DFT results

Calculations on In$_3$GaN$_4$ [Pm, #6] with GFN1-xTB (tight binding) yield a bulk modulus K of 82 GPa.
Calculations on In$_6$AsP$_2$Sb$_3$ [P31m, #157] with PBE yield a bulk modulus K of 44 GPa.
With PET-OMat-S (machine-learned potential), we obtain for HfTiGe$_2$Si$_2$ [C2, #5] a bulk modulus K of 121 GPa.
With MACE-MPA-0 (machine-learned potential), we obtain for LuSc2TaO7 [C2221] a bulk modulus K of 156 GPa.